When the dissociation of adsorbed MoOCl4 into adsorbed MoCl4 and O on CH3-precovered Mo(110) (7.1 CH3 per nm²) (periodic surface cell of 1.12 square nanometres) is calculated with harmonic transition-state theory on RPBE//rev-vdW-DF2 (remark: the barrier may be too high, as the path starts above the reactants' lowest state; the layer rearranges into a higher form than its reference, and a lower one may exist; may be too fast, as any rise to the separated fragments isn't counted), the log10 γ (reaction probability per gas-phase collision with the surface, no blocking by the layer, 300 °C) is -14.4.

When C2H2* → 2 CH* on CO-precovered Rh(111) (6.0 CO/nm²) (periodic surface cell of 1.01 square nanometres) is calculated with harmonic transition-state theory on r2SCAN+rVV10//rev-vdW-DF2 (remark: the same calculation in rev-vdW-DF2 missed its lab check on clean surfaces' barriers; any barrier to entering the layer is left out; the slab's lower magnetic state isn't used), the log10 γ (reaction probability per gas-phase collision with the surface, no blocking by the layer, 300 °C) is 0.0.

We ran harmonic transition-state theory on RPBE//rev-vdW-DF2 on the reaction NH3* → NH2* + H* on Ru(0001) precovered with 2.0 CH2CHCHCH2 per nm² (1.02 nm² cell) (remark: any barrier to entering the layer is left out) and found that its log10 γ (reaction probability per gas-phase collision with the surface, no blocking by the layer, 300 °C) is -10.3.

We ran harmonic transition-state theory on rev-vdW-DF2 on the reaction C2H2* → 2 CH* on Ir(111) precovered with 7.8 CH per nm² (periodic surface cell of 1.03 square nanometres) (remark: this method missed its lab check on clean surfaces' barriers; the barrier may be too high, as the path starts above the reactants' lowest state; any barrier to entering the layer is left out) and found that its log10 γ (reaction probability per gas-phase collision with the surface, no blocking by the layer, 300 °C) is 0.0.

We ran harmonic transition-state theory on RPBE//rev-vdW-DF2 on the reaction Cu(dmap)2* → Cu(CH3N(CH3)CH2CH(CH2)O)(dmap)* + H* on Al-terminated θ-CuAl2(001) precovered with 1.6 dmap per nm² (1.83 nm² cell, dmap: 1-dimethylamino-2-propoxide) (remark: the surface itself rearranges; the layer rearranges into a higher form than its reference, and a lower one may exist; a lower path, on which other bonds change too, may exist; may be too fast, as any rise to the separated fragments isn't counted) and found that its log10 γ (reaction probability per gas-phase collision with the surface, no blocking by the layer, 300 °C) is -26.6.